Computed values

In experiments on FeWO4 (P2/c), the formation enthalpy is -1154.8 kJ/mol, or -1.9948 eV/atom (ferberite, 298.15 K).
Task: estimate the DFT (LDA) result for wolframite-type iron(II) tungstate.
Answer: formation energy -2.02 eV atom⁻¹